r2SCAN + SOC run on CuP4S3I (Cmce, no. 64) finished: spin-orbit-induced spin splitting in the valence band = 0.00 meV, linear-in-k valence-band spin-splitting parameter = 0.00 eV Å, conduction-band spin splitting = 0.00 meV, k-linear conduction-band spin-splitting coefficient = 0.00 eV Å
r2SCAN + SOC run on Ag2CsF7 (C2/c, no. 15) finished: spin-orbit-induced spin splitting in the valence band = 0.00 meV, linear-in-k valence-band spin-splitting parameter = 0.00 eV Å, conduction-band spin splitting = 0.00 meV, k-linear conduction-band spin-splitting coefficient = 0.00 eV Å
r2SCAN + SOC run on InScSr2S5 (Cmc2_1, no. 36) finished: spin-orbit-induced spin splitting in the valence band = 5 meV, linear-in-k valence-band spin-splitting parameter = 0.11 eV Å, conduction-band spin splitting = 0.00 meV
r2SCAN + SOC run on VSr2N3 (C2/c, no. 15) finished: spin-orbit-induced spin splitting in the valence band = 0.00 meV, linear-in-k valence-band spin-splitting parameter = 0.00 eV Å, conduction-band spin splitting = 0.00 meV, k-linear conduction-band spin-splitting coefficient = 0.00 eV Å